27R-SiC [R3m]; r2SCAN; electron Frohlich coupling 0.375; electron polaron binding 46 meV; electron polaron mass 0.51 m_e; hole Frohlich coupling 0.644; hole polaron binding 79 meV
BeGeP2 [I-42d]; r2SCAN; electron Frohlich coupling 0.127; electron polaron binding 6.2 meV; electron polaron mass 0.43 m_e
W2O3(PO4)2 [Pnma]; r2SCAN; electron Frohlich coupling 4.61; electron polaron binding 382 meV
boron trisulfide [P2<sub>1</sub>/c]; r2SCAN+rVV10 and r2SCAN; electron Frohlich coupling 0.402; electron polaron binding 36 meV; electron polaron mass 1.2 m_e